Computed values

At the r2SCAN level, K2PdHg2Cl8 in C2/m shows a theoretical VBM–CBM gap of 1.94 eV. At the PET-OMat-S (machine-learned potential) level, Ti3NiTe6 in R-3, rhombohedral shows an E_form of -0.61 eV per atom. According to N12, Hf2VIn in P4/mmm, tetragonal has a cell volume per atom of 19.2 Å3/atom. According to rVV10, AsSI in P-1 has a harmonic mean of the directional hole effective masses of 0.779 m0. According to LDA, BaCdAsF in P4/nmm, tetragonal (+1.5% uniaxial strain along [001]) has a harmonic mean of the directional hole effective masses of 0.338 m0, an E_strained − E_unstrained of 0.712 meV atom⁻¹ and a σ (uniaxial, tension positive) of 0.695 GPa. According to HSE06, LaSn in Pm-3m, cubic has a theoretical VBM–CBM gap of 0.00 eV. According to GAM, MgCdScN in P2/m, monoclinic has a cell volume per atom of 18.9 Å3/atom. At the rSCAN level, TaNiGa in P-62m, hexagonal shows an average DOS within approximately ±0.2 eV of the Fermi level of 0.424 states/eV per atom.